DFT results

| compound | system | theory | remark | result |
|---|---|---|---|---|
| a 5-atom Mo cluster on α-cristobalite SiO2(101) with 4.9 Si-CH3 per nm² | lowest form found, unreacted with the surface | r2SCAN+rVV10 | this method missed its lab check | E/atom above the bulk metal 3.45 eV; cluster binding energy per atom with respect to atoms in vacuum (> 0 if bound) 2.53 eV |
| cluster of 6 W atoms on freestanding single-layer MoS$_2$ with one S vacancy per 16 top-layer S sites | lowest form found, unreacted with the surface | r2SCAN+rVV10 | this method missed its lab check; the program warned about an electronic state | E/atom above the bulk metal 2.86 eV; cluster binding energy per atom with respect to atoms in vacuum (> 0 if bound) 5.49 eV |
| 5-atom Rh cluster on β-Si$_3$N$_4$(10$\bar{1}$0) with 4.5 NH$_2$ and 4.5 NH per nm² | lowest form found, unreacted with the surface | PBEsol | the same calculation in r2SCAN+rVV10 missed its lab check; may include a change of the surface itself; an atom lies within the surface | E/atom above the bulk metal 2.37 eV; cluster binding energy per atom with respect to atoms in vacuum (> 0 if bound) 4.31 eV; energy cost of dividing into two surface-bound clusters with 3 and 2 atoms 3.66 eV |
| adsorbed iron cluster of 2 atoms on clean monoclinic HfO$_2$($\bar{1}$11) | lowest form found, unreacted with the surface | rev-vdW-DF2 | the same calculation in r2SCAN+rVV10 missed its lab check | E/atom above the bulk metal 2.44 eV; cluster binding energy per atom with respect to atoms in vacuum (> 0 if bound) 2.60 eV |
| Pd_2/CH$_3$–Si(111) (one CH$_3$ on each top-layer Si atom) | lowest form found, unreacted with the surface | r2SCAN+rVV10 | this method missed its lab check; an atom lies within the surface; a much lower form may have been missed; rests on an intact structure that is metastable against reacting with the surface; a lower structure may have been missed; this method wrongly makes the bulk metal magnetic; the heaped form may be barely stable, or a saddle | E/atom above the bulk metal 2.54 eV |
| Co 6-atom cluster supported on TiN(111) with a complete O layer occupying the next layer of N sites | lowest form found, unreacted with the surface | r2SCAN+rVV10 | this method missed its lab check; an idealized termination; the reference is hcp Co, though this method puts fcc lower | E/atom above the bulk metal 1.74 eV |
| a 6-atom Ru cluster on Ti(0001) | lowest form found, unreacted with the surface | PBEsol | the same calculation in r2SCAN+rVV10 missed its lab check; the program warned about an electronic state; the slab's magnetism may be an artefact | E/atom above the bulk metal -0.13 eV; cluster binding energy per atom with respect to atoms in vacuum (> 0 if bound) 7.90 eV; energy cost of dividing into two surface-bound clusters with 4 and 2 atoms 0.05 eV; energy cost of dividing into two surface-bound clusters with 3 and 3 atoms 0.05 eV |
| Pd cluster with 2 atoms on W(110) | lowest form found, unreacted with the surface | RPBE | the same calculation in r2SCAN+rVV10 missed its lab check; this method wrongly makes the bulk metal magnetic | E/atom above the bulk metal -0.89 eV |